DFT results

Q: What does GGA-PBEsol give for orthorhombic lanthanum lutetium oxide ([100] axis strained uniaxially by -2%)?
A: The lowest zone-center optical phonon frequency (negative if imaginary) is 71.02 cm⁻¹, the mean clamped-ion dielectric constant is 4.788 and the long-wavelength index of refraction (isotropic average) is 2.188.